Formula, Space group, System, Method, Remark, Isotropic HFCC for ¹³C [MHz], Dipolar ¹³C hyperfine coupling constant T (A∥ = a_iso + 2T) [MHz]
4H-SiC, -, "C on the Si site next to C-site S (C_Si–S_C), 4H polytype, charge +1, spin 1/2, on the hexagonal site of C and the quasi-cubic site of Si, about Cs symmetry, nucleus: C with 1 C at 1.56 Å and 3 Si at 1.89 to 1.96 Å, 1.56 Å from the atom with the most spin, mean of 2 alike", r²SCAN on HSE06 geometries, in a test radical the isotropic part was over 25% off the all-electron value, -13.7, 1.40
C, Fd-3m, "Ge on C's site next to O on C's site, charge +1, spin 1/2, about Cs symmetry, nucleus: C with 4 C at 1.48 to 1.55 Å, 1.48 Å from the atom with the most spin, mean of 2 alike", r²SCAN on HSE06 geometries, in a test radical the isotropic part was over 25% off the all-electron value, -27.1, 1.48